DFT results

According to HSE06, a (11-20)-oriented surface of Hf2S (dihafnium sulfide) (P6_3/mmc) (5.0 Å slab) has a calculated band gap of 0.00 eV.